Calculated properties

compound & symmetry & functional & E_form [eV/atom] & expt. \\
\hline
BaC2 & Cmmm & DFT (r2SCAN) & 0.00 & BaC2 (I4/mmm): formation enthalpy = -74.9 kJ/mol (298.15 K) \\